Simulation summary

Li18Ta17TcO36 (P3m1), element: Li; r2SCAN; binding energy of the most weakly bound Li atom 1.37 eV; Li extraction potential at the weakest-binding occupied site 1.37 V; volume occupied by the most loosely bound lithium atom 0.4 Å3; change in net cell magnetisation due to a single neutral Li vacancy -1 μB